Simulation summary

[HSE06] YBi3S6 (R-3): longitudinal electron mobility μn in the channel = 7.2 cm²/(V s), POP scattering rate for electrons in the channel = 159.9 per ps